DFT results

Calculations on the reaction MoCl5 → MoCl4* + Cl* at a full inhibitor layer of benzenethiol (bound by PhSH → C6H5S* + ½ H2; 2.0 per nm²), less one molecule per cell, on bare Mo(110) slab (A = 1.54 nm² per cell) with rev-vdW-DF2//r2SCAN+rVV10 (remark: not checked against measurements; its electronic state is in doubt) yield an activation energy Ea referenced to the adsorbed state of 0.11 eV. With transition-state theory on rev-vdW-DF2//r2SCAN+rVV10, we obtain for the reaction Hf(NMe2)4 → Hf(NMe2)3* + NMe2* (Hf(NMe2)4 = tetrakis(dimethylamido)hafnium) at a full inhibitor layer of 1,2-ethanedithiol (bound by ethanedithiol → C2H5S2* + ½ H2; 3.2 per nm²), less one molecule per cell, on bare Ru(0001) slab (supercell area 1.57 nm², p_gas = 10 Pa) (remark: not checked against measurements; an unconfirmed saddle; the inhibitors move aside, over an unknown barrier; with estimated vibrations) a base-10 logarithm of the unimolecular rate constant from the adsorbed state in s⁻¹ at 250 °C of -1.3. Calculations on the reaction [CH3O3S]* + Mo(CO)6 → [CH3O3S]Mo(CO)5* + CO at a full inhibitor layer of methanesulfonic acid (bound by MeSO3H → CH3SO3* + ½ H2; 5.6 per nm²) on clean TiN(100) surface (A = 1.78 nm² per cell) with optB88-vdW//r2SCAN+rVV10 (remark: not checked against measurements) yield a ΔE‡ relative to the separated reactants of 0.97 eV, an activation energy Ea referenced to the adsorbed state of 1.44 eV, an E(adsorbed products) − E(separated reactants) of 0.65 eV and an overall reaction energy, separated reactants to separated products of 0.67 eV. With transition-state theory on rev-vdW-DF2//r2SCAN+rVV10, we obtain for tricarbonyl(trimethylenemethane)ruthenium adsorbed on a full inhibitor layer of aniline (bound by aniline → C6H6N* + ½ H2; 2.7 per nm²) on bare W(110) slab (A = 1.48 nm² per cell) (remark: not checked against measurements; with estimated vibrations) an Arrhenius activation energy for molecular desorption (250 °C) of 0.49 eV, a log10 of the molecular desorption rate constant in s⁻¹ at 150 °C of 11.6 and a log10 of the molecular desorption rate constant in s⁻¹ at 250 °C of 12.8. Calculations on the reaction Ru(chd)(CO)3 → Ru(chd)(CO)2* + CO* (Ru(chd)(CO)3 = tricarbonyl(1,3-cyclohexadiene)ruthenium) at a full inhibitor layer of acetic acid (bound by AcOH → C2H3O2* + ½ H2; 6.7 per nm²), less one molecule per cell, on bare Cu(111) slab (supercell area 1.48 nm², p_gas = 10 Pa) with transition-state theory on optB88-vdW//r2SCAN+rVV10 (remark: not checked against measurements; an unconfirmed saddle; the product can fall back, so it assumes a further step that takes 1 s; with estimated vibrations) yield a base-10 logarithm of the per-site net rate in s⁻¹ at 150 °C, assuming no competing reactions of -17.1, a base-10 logarithm of the per-site net rate in s⁻¹ at 250 °C, assuming no competing reactions of -16.6 and a base-10 logarithm of the per-site net rate in s⁻¹ at 350 °C, assuming no competing reactions of -16.2. Calculations on the reaction Hf(NMe2)4 → C8H23HfN4* + H* (by C-H scission; Hf(NMe2)4 = tetrakis(dimethylamido)hafnium) at a full inhibitor layer of butanethiol (bound by BuSH → C4H9S* + ½ H2; 7.0 per nm²) on bare Rh(111) slab (A = 0.99 nm² per cell) with rev-vdW-DF2//r2SCAN+rVV10 (remark: not checked against measurements; a surface atom is drawn up, over an unknown barrier; from a constrained structure, not a true saddle; its electronic state is in doubt; r2SCAN+rVV10's magnetism here may be an artefact) yield a ΔE‡ relative to the separated reactants of 7.21 eV, an activation energy Ea referenced to the adsorbed state of 7.64 eV and a shift of the transition-state energy by the inhibitor, inhibited less uninhibited surface, each at its best site of 10.06 eV. Calculations on bis(ethylcyclopentadienyl)ruthenium adsorbed on a full inhibitor layer of benzoic acid (bound by PhCOOH + OH* → C7H5O2* + H2O; 3.4 per nm²), less one molecule per cell, on a-SiO₂ (4.1 OH/nm²) (A = 1.45 nm² per cell) with optB88-vdW//r2SCAN+rVV10 (remark: not checked against measurements; one patch of a glass that a learned potential made; the slab has a lower form) yield an adsorption energy of the intact molecule, negative when bound of -1.60 eV. With transition-state theory on optB88-vdW//r2SCAN+rVV10, we obtain for the reaction MoO2Cl2 → MoO2Cl* + Cl* at a full inhibitor layer of aniline (bound by aniline + OH* → C6H6N* + H2O; 3.6 per nm²), less one molecule per cell, on (0001) surface of wurtzite CoO bearing 5.7 bridging OH groups per square nanometre, representing cobalt native oxide (supercell area 1.40 nm², p_gas = 10 Pa) (remark: not checked against measurements; from a constrained structure, not a true saddle; its electronic state is in doubt; other bonds change too; the constraint may raise the top; this method nearly closes the oxide's gap; with estimated vibrations) a base-10 logarithm of the per-site net rate in s⁻¹ at 250 °C, assuming no competing reactions of 4.2, a base-10 logarithm of the per-site net rate in s⁻¹ at 400 °C, assuming no competing reactions of 4.2 and a base-10 logarithm of the per-site net rate in s⁻¹ at 550 °C, assuming no competing reactions of 4.1. Calculations on tetrakis(tert-butoxo)hafnium adsorbed on pristine amorphous Al₂O₃ (A = 1.11 nm² per cell) with r2SCAN+rVV10 (remark: crowded by its periodic images; one patch of a glass that a learned potential made) yield a shortest Hf–O distance between the molecule and the surface (Hf in the molecule, O in the surface) of 2.05 angstrom, a shortest O–Al distance between the molecule and the surface (O in the molecule, Al in the surface) of 1.82 angstrom, a maximum relative elongation of the molecule's Hf–O bonds on adsorption of 14 % and a Bader net charge of the adsorbate of -0.15 e. With transition-state theory on optB88-vdW//r2SCAN+rVV10, we obtain for the reaction Co(C5H5)* + H2 → CoH(C5H5)* + H* (with that H on an atom that held the fragment) on amorphous Si3N4 with 4.3 NH2 and 4.3 NH per nm², carrying the product of N-H* + CoCp2 → N-Co(C5H5)* + CpH (supercell area 1.16 nm², p_gas = 10 Pa) (remark: not checked against measurements; its edge-sharing tetrahedra may be unusually reactive; one patch of a glass that a learned potential made; the precursor's own reaction is doubtful; the reference surface relaxed to a lower form; the slab has a lower form) a log10 kr (reverse reaction, kr in s⁻¹) at 250 °C of 4.6. Calculations on the reaction Hf(NMe2)4 → HfC8H24N4(H)* (in which the surface's O-H bond parts, with what it took from the surface in brackets; Hf(NMe2)4 = tetrakis(dimethylamido)hafnium) at a full inhibitor layer of phenylphosphonic acid (bound by PhPO3H2 + OH* → PC6H5O3* + H* + H2O; 3.3 per nm²) on a-HfO₂ (6.7 OH/nm²) (supercell area 1.19 nm², p_gas = 10 Pa) with transition-state theory on r2SCAN+rVV10 (remark: not checked against measurements; one patch of a glass that a learned potential made; with estimated vibrations) yield a log10 of the prefactor of the reaction from the adsorbed state in s⁻¹ at 250 °C of 9.9 and a base-10 logarithm of the unimolecular rate constant from the adsorbed state in s⁻¹ at 250 °C of -1.7.